Relaxed structures from a DFT study of Mo3Si (Pm-3n); Cr3Si-type structure, in tension along [100]

They can include metastable forms, forms that only their symmetry keeps from distorting, and reference structures, such as a clean host or a free molecule. Many lattices were held, and may come from another functional.

The crystal (Mo3Si), relaxed in r2SCAN with its tensile strain held at 1% and its other strains free:
{"group": "P4_2/mmc", "cell": {"a": 4.874, "c": 4.934}, "sites": [["Mo", "2e", 0, 0, 0.25], ["Mo", "4k", 0.2501, 0.5, 0.5], ["Si", "2c", 0, 0.5, 0]]}

The crystal (Mo3Si), relaxed in r2SCAN with its tensile strain held at 2.5% and its other strains free:
{"group": "P4_2/mmc", "cell": {"a": 4.858, "c": 5.007}, "sites": [["Mo", "2e", 0, 0, 0.25], ["Mo", "4k", 0.2504, 0.5, 0.5], ["Si", "2c", 0, 0.5, 0]]}

The crystal (Mo3Si), relaxed in r2SCAN with its tensile strain held at 5% and its other strains free:
{"group": "P4_2/mmc", "cell": {"a": 4.833, "c": 5.129}, "sites": [["Mo", "2e", 0, 0, 0.25], ["Mo", "4k", 0.2508, 0.5, 0.5], ["Si", "2c", 0, 0.5, 0]]}

The crystal (Mo3Si), relaxed in r2SCAN with its tensile strain held at 7.5% and its other strains free:
{"group": "P4_2/mmc", "cell": {"a": 4.81, "c": 5.251}, "sites": [["Mo", "2e", 0, 0, 0.25], ["Mo", "4k", 0.2509, 0.5, 0.5], ["Si", "2c", 0, 0.5, 0]]}

The crystal (Mo3Si), relaxed in r2SCAN with its tensile strain held at 10% and its other strains free:
{"group": "P4_2/mmc", "cell": {"a": 4.789, "c": 5.373}, "sites": [["Mo", "2e", 0, 0, 0.25], ["Mo", "4k", 0.2511, 0.5, 0.5], ["Si", "2c", 0, 0.5, 0]]}

The crystal (Mo3Si), relaxed in r2SCAN with its tensile strain held at 12.5% and its other strains free:
{"group": "P4_2/mmc", "cell": {"a": 4.768, "c": 5.495}, "sites": [["Mo", "2e", 0, 0, 0.25], ["Mo", "4k", 0.2515, 0.5, 0.5], ["Si", "2c", 0, 0.5, 0]]}

The crystal (Mo3Si), relaxed in r2SCAN with its tensile strain held at 15% and its other strains free:
{"group": "P4_2/mmc", "cell": {"a": 4.748, "c": 5.617}, "sites": [["Mo", "2e", 0, 0, 0.25], ["Mo", "4k", 0.252, 0.5, 0.5], ["Si", "2c", 0, 0.5, 0]]}

The crystal (Mo3Si), relaxed in r2SCAN with its tensile strain held at 17.5% and its other strains free:
{"group": "P4_2/mmc", "cell": {"a": 4.727, "c": 5.74}, "sites": [["Mo", "2e", 0, 0, 0.25], ["Mo", "4k", 0.2522, 0.5, 0.5], ["Si", "2c", 0, 0.5, 0]]}

The crystal (Mo3Si), relaxed in r2SCAN with its tensile strain held at 20% and its other strains free:
{"group": "P4_2/mmc", "cell": {"a": 4.707, "c": 5.862}, "sites": [["Mo", "2e", 0, 0, 0.25], ["Mo", "4k", 0.252, 0.5, 0.5], ["Si", "2c", 0, 0.5, 0]]}

The crystal (Mo3Si), relaxed in r2SCAN with its tensile strain held at 22.5% and its other strains free:
{"group": "P4_2/mmc", "cell": {"a": 4.69, "c": 5.984}, "sites": [["Mo", "2e", 0, 0, 0.25], ["Mo", "4k", 0.2518, 0.5, 0.5], ["Si", "2c", 0, 0.5, 0]]}

The crystal (Mo3Si), relaxed in r2SCAN with its tensile strain held at 25% and its other strains free:
{"group": "P4_2/mmc", "cell": {"a": 4.674, "c": 6.106}, "sites": [["Mo", "2e", 0, 0, 0.25], ["Mo", "4k", 0.2523, 0.5, 0.5], ["Si", "2c", 0, 0.5, 0]]}

The crystal (Mo3Si), relaxed in r2SCAN with its tensile strain held at 27.5% and its other strains free:
{"group": "P4_2/mmc", "cell": {"a": 4.658, "c": 6.228}, "sites": [["Mo", "2e", 0, 0, 0.25], ["Mo", "4k", 0.253, 0.5, 0.5], ["Si", "2c", 0, 0.5, 0]]}

The crystal (Mo3Si), relaxed in r2SCAN with its tensile strain held at 30% and its other strains free:
{"group": "P4_2/mmc", "cell": {"a": 4.644, "c": 6.35}, "sites": [["Mo", "2e", 0, 0, 0.25], ["Mo", "4k", 0.2534, 0.5, 0.5], ["Si", "2c", 0, 0.5, 0]]}

The crystal (Mo3Si), relaxed in r2SCAN with its tensile strain held at 35% and its other strains free:
{"group": "P4_2/mmc", "cell": {"a": 4.618, "c": 6.594}, "sites": [["Mo", "2e", 0, 0, 0.25], ["Mo", "4k", 0.2525, 0.5, 0.5], ["Si", "2c", 0, 0.5, 0]]}

The crystal (Mo3Si), relaxed in r2SCAN with its tensile strain held at 37.5% and its other strains free:
{"group": "P4_2/mmc", "cell": {"a": 4.607, "c": 6.717}, "sites": [["Mo", "2e", 0, 0, 0.25], ["Mo", "4k", 0.2517, 0.5, 0.5], ["Si", "2c", 0, 0.5, 0]]}

The crystal (Mo3Si), relaxed in r2SCAN with its tensile strain held at 32.5% and its other strains free:
{"group": "P4_2/mmc", "cell": {"a": 4.631, "c": 6.472}, "sites": [["Mo", "2e", 0, 0, 0.25], ["Mo", "4k", 0.2528, 0.5, 0.5], ["Si", "2c", 0, 0.5, 0]]}

The crystal (Mo3Si), relaxed in PBEsol with its tensile strain held at 1% and its other strains free:
{"group": "P4_2/mmc", "cell": {"a": 4.851, "c": 4.911}, "sites": [["Mo", "2e", 0, 0, 0.25], ["Mo", "4k", 0.2501, 0.5, 0.5], ["Si", "2c", 0, 0.5, 0]]}

The crystal (Mo3Si), relaxed in PBEsol with its tensile strain held at 2.5% and its other strains free:
{"group": "P4_2/mmc", "cell": {"a": 4.836, "c": 4.984}, "sites": [["Mo", "2e", 0, 0, 0.25], ["Mo", "4k", 0.2502, 0.5, 0.5], ["Si", "2c", 0, 0.5, 0]]}

The crystal (Mo3Si), relaxed in PBEsol with its tensile strain held at 5% and its other strains free:
{"group": "P4_2/mmc", "cell": {"a": 4.811, "c": 5.106}, "sites": [["Mo", "2e", 0, 0, 0.25], ["Mo", "4k", 0.2506, 0.5, 0.5], ["Si", "2c", 0, 0.5, 0]]}

The crystal (Mo3Si), relaxed in PBEsol with its tensile strain held at 7.5% and its other strains free:
{"group": "P4_2/mmc", "cell": {"a": 4.788, "c": 5.227}, "sites": [["Mo", "2e", 0, 0, 0.25], ["Mo", "4k", 0.2508, 0.5, 0.5], ["Si", "2c", 0, 0.5, 0]]}

The crystal (Mo3Si), relaxed in PBEsol with its tensile strain held at 10% and its other strains free:
{"group": "P4_2/mmc", "cell": {"a": 4.766, "c": 5.349}, "sites": [["Mo", "2e", 0, 0, 0.25], ["Mo", "4k", 0.2508, 0.5, 0.5], ["Si", "2c", 0, 0.5, 0]]}

The crystal (Mo3Si), relaxed in PBEsol with its tensile strain held at 12.5% and its other strains free:
{"group": "P4_2/mmc", "cell": {"a": 4.746, "c": 5.47}, "sites": [["Mo", "2e", 0, 0, 0.25], ["Mo", "4k", 0.251, 0.5, 0.5], ["Si", "2c", 0, 0.5, 0]]}

The crystal (Mo3Si), relaxed in PBEsol with its tensile strain held at 15% and its other strains free:
{"group": "P4_2/mmc", "cell": {"a": 4.726, "c": 5.592}, "sites": [["Mo", "2e", 0, 0, 0.25], ["Mo", "4k", 0.2513, 0.5, 0.5], ["Si", "2c", 0, 0.5, 0]]}

The crystal (Mo3Si), relaxed in PBEsol with its tensile strain held at 17.5% and its other strains free:
{"group": "P4_2/mmc", "cell": {"a": 4.704, "c": 5.714}, "sites": [["Mo", "2e", 0, 0, 0.25], ["Mo", "4k", 0.2513, 0.5, 0.5], ["Si", "2c", 0, 0.5, 0]]}

The crystal (Mo3Si), relaxed in PBEsol with its tensile strain held at 20% and its other strains free:
{"group": "P4_2/mmc", "cell": {"a": 4.685, "c": 5.835}, "sites": [["Mo", "2e", 0, 0, 0.25], ["Mo", "4k", 0.2509, 0.5, 0.5], ["Si", "2c", 0, 0.5, 0]]}

The crystal (Mo3Si), relaxed in PBEsol with its tensile strain held at 22.5% and its other strains free:
{"group": "P4_2/mmc", "cell": {"a": 4.669, "c": 5.957}, "sites": [["Mo", "2e", 0, 0, 0.25], ["Mo", "4k", 0.2509, 0.5, 0.5], ["Si", "2c", 0, 0.5, 0]]}

The crystal (Mo3Si), relaxed in PBEsol with its tensile strain held at 25% and its other strains free:
{"group": "P4_2/mmc", "cell": {"a": 4.652, "c": 6.078}, "sites": [["Mo", "2e", 0, 0, 0.25], ["Mo", "4k", 0.2512, 0.5, 0.5], ["Si", "2c", 0, 0.5, 0]]}

The crystal (Mo3Si), relaxed in PBEsol with its tensile strain held at 27.5% and its other strains free:
{"group": "P4_2/mmc", "cell": {"a": 4.636, "c": 6.2}, "sites": [["Mo", "2e", 0, 0, 0.25], ["Mo", "4k", 0.2515, 0.5, 0.5], ["Si", "2c", 0, 0.5, 0]]}

The crystal (Mo3Si), relaxed in PBEsol with its tensile strain held at 30% and its other strains free:
{"group": "P4_2/mmc", "cell": {"a": 4.622, "c": 6.321}, "sites": [["Mo", "2e", 0, 0, 0.25], ["Mo", "4k", 0.2515, 0.5, 0.5], ["Si", "2c", 0, 0.5, 0]]}

The crystal (Mo3Si), relaxed in PBEsol with its tensile strain held at 35% and its other strains free:
{"group": "P4_2/mmc", "cell": {"a": 4.597, "c": 6.565}, "sites": [["Mo", "2e", 0, 0, 0.25], ["Mo", "4k", 0.2503, 0.5, 0.5], ["Si", "2c", 0, 0.5, 0]]}

The crystal (Mo3Si), relaxed in PBEsol with its tensile strain held at 37.5% and its other strains free:
{"group": "P4_2/mmc", "cell": {"a": 4.584, "c": 6.686}, "sites": [["Mo", "2e", 0, 0, 0.25], ["Mo", "4k", 0.2496, 0.5, 0.5], ["Si", "2c", 0, 0.5, 0]]}

The crystal (Mo3Si), relaxed in PBEsol with its tensile strain held at 32.5% and its other strains free:
{"group": "P4_2/mmc", "cell": {"a": 4.609, "c": 6.443}, "sites": [["Mo", "2e", 0, 0, 0.25], ["Mo", "4k", 0.2509, 0.5, 0.5], ["Si", "2c", 0, 0.5, 0]]}

The crystal (Mo3Si), relaxed in RPBE with its tensile strain held at 1% and its other strains free:
{"group": "P4_2/mmc", "cell": {"a": 4.916, "c": 4.977}, "sites": [["Mo", "2e", 0, 0, 0.25], ["Mo", "4k", 0.2501, 0.5, 0.5], ["Si", "2c", 0, 0.5, 0]]}

The crystal (Mo3Si), relaxed in RPBE with its tensile strain held at 2.5% and its other strains free:
{"group": "P4_2/mmc", "cell": {"a": 4.9, "c": 5.051}, "sites": [["Mo", "2e", 0, 0, 0.25], ["Mo", "4k", 0.2504, 0.5, 0.5], ["Si", "2c", 0, 0.5, 0]]}

The crystal (Mo3Si), relaxed in RPBE with its tensile strain held at 5% and its other strains free:
{"group": "P4_2/mmc", "cell": {"a": 4.876, "c": 5.174}, "sites": [["Mo", "2e", 0, 0, 0.25], ["Mo", "4k", 0.2508, 0.5, 0.5], ["Si", "2c", 0, 0.5, 0]]}

The crystal (Mo3Si), relaxed in RPBE with its tensile strain held at 7.5% and its other strains free:
{"group": "P4_2/mmc", "cell": {"a": 4.852, "c": 5.297}, "sites": [["Mo", "2e", 0, 0, 0.25], ["Mo", "4k", 0.2511, 0.5, 0.5], ["Si", "2c", 0, 0.5, 0]]}

The crystal (Mo3Si), relaxed in RPBE with its tensile strain held at 10% and its other strains free:
{"group": "P4_2/mmc", "cell": {"a": 4.831, "c": 5.42}, "sites": [["Mo", "2e", 0, 0, 0.25], ["Mo", "4k", 0.2512, 0.5, 0.5], ["Si", "2c", 0, 0.5, 0]]}

The crystal (Mo3Si), relaxed in RPBE with its tensile strain held at 12.5% and its other strains free:
{"group": "P4_2/mmc", "cell": {"a": 4.81, "c": 5.543}, "sites": [["Mo", "2e", 0, 0, 0.25], ["Mo", "4k", 0.2515, 0.5, 0.5], ["Si", "2c", 0, 0.5, 0]]}

The crystal (Mo3Si), relaxed in RPBE with its tensile strain held at 15% and its other strains free:
{"group": "P4_2/mmc", "cell": {"a": 4.791, "c": 5.667}, "sites": [["Mo", "2e", 0, 0, 0.25], ["Mo", "4k", 0.2519, 0.5, 0.5], ["Si", "2c", 0, 0.5, 0]]}

The crystal (Mo3Si), relaxed in RPBE with its tensile strain held at 17.5% and its other strains free:
{"group": "P4_2/mmc", "cell": {"a": 4.769, "c": 5.79}, "sites": [["Mo", "2e", 0, 0, 0.25], ["Mo", "4k", 0.2521, 0.5, 0.5], ["Si", "2c", 0, 0.5, 0]]}

The crystal (Mo3Si), relaxed in RPBE with its tensile strain held at 20% and its other strains free:
{"group": "P4_2/mmc", "cell": {"a": 4.75, "c": 5.913}, "sites": [["Mo", "2e", 0, 0, 0.25], ["Mo", "4k", 0.2518, 0.5, 0.5], ["Si", "2c", 0, 0.5, 0]]}

The crystal (Mo3Si), relaxed in RPBE with its tensile strain held at 22.5% and its other strains free:
{"group": "P4_2/mmc", "cell": {"a": 4.733, "c": 6.036}, "sites": [["Mo", "2e", 0, 0, 0.25], ["Mo", "4k", 0.2515, 0.5, 0.5], ["Si", "2c", 0, 0.5, 0]]}

The crystal (Mo3Si), relaxed in RPBE with its tensile strain held at 25% and its other strains free:
{"group": "P4_2/mmc", "cell": {"a": 4.718, "c": 6.159}, "sites": [["Mo", "2e", 0, 0, 0.25], ["Mo", "4k", 0.2518, 0.5, 0.5], ["Si", "2c", 0, 0.5, 0]]}

The crystal (Mo3Si), relaxed in RPBE with its tensile strain held at 27.5% and its other strains free:
{"group": "P4_2/mmc", "cell": {"a": 4.702, "c": 6.282}, "sites": [["Mo", "2e", 0, 0, 0.25], ["Mo", "4k", 0.2524, 0.5, 0.5], ["Si", "2c", 0, 0.5, 0]]}

The crystal (Mo3Si), relaxed in RPBE with its tensile strain held at 30% and its other strains free:
{"group": "P4_2/mmc", "cell": {"a": 4.689, "c": 6.406}, "sites": [["Mo", "2e", 0, 0, 0.25], ["Mo", "4k", 0.2528, 0.5, 0.5], ["Si", "2c", 0, 0.5, 0]]}

The crystal (Mo3Si), relaxed in RPBE with its tensile strain held at 35% and its other strains free:
{"group": "P4_2/mmc", "cell": {"a": 4.663, "c": 6.652}, "sites": [["Mo", "2e", 0, 0, 0.25], ["Mo", "4k", 0.2522, 0.5, 0.5], ["Si", "2c", 0, 0.5, 0]]}

The crystal (Mo3Si), relaxed in RPBE with its tensile strain held at 37.5% and its other strains free:
{"group": "P4_2/mmc", "cell": {"a": 4.651, "c": 6.775}, "sites": [["Mo", "2e", 0, 0, 0.25], ["Mo", "4k", 0.2513, 0.5, 0.5], ["Si", "2c", 0, 0.5, 0]]}

The crystal (Mo3Si), relaxed in RPBE with its tensile strain held at 32.5% and its other strains free:
{"group": "P4_2/mmc", "cell": {"a": 4.676, "c": 6.529}, "sites": [["Mo", "2e", 0, 0, 0.25], ["Mo", "4k", 0.2522, 0.5, 0.5], ["Si", "2c", 0, 0.5, 0]]}
